First-principles data

## Ge (Fd-3m) with V on 0.781% of the Ge sites (3.4×10²⁰ cm⁻³), periodic array of neutral dopants, at the undoped r2SCAN lattice, no spin-orbit coupling, conduction band edge taken at L
LAK on r2SCAN geometries results
remark: not checked against measurements
energy shift of the lowest minority-spin split CBM level relative to the undoped host: 0.029 eV
spectral weight of the lowest minority-spin CBM-derived level: 83 %
shift due to doping of the second-lowest minority-spin level arising from the splitting of the conduction band minimum (CBM): 0.137 eV
spectral weight of the second-lowest-energy component of the split conduction band minimum in the minority-spin channel: 11 %